NiCuAl$_4$ [P4/mmm] was studied in PBEsol, where its electronic DOS in a window of about ±0.2 eV centered on the Fermi energy equals 0.345 states/eV per atom.